First-principles data

## Ti2PtAgAl2 [P-6m2]
r2SCAN results
Al 3p PDOS per atom integrated over occupied states: 2.6
centre of gravity of the occupied Al 3p states with respect to the Fermi energy: -3.25 eV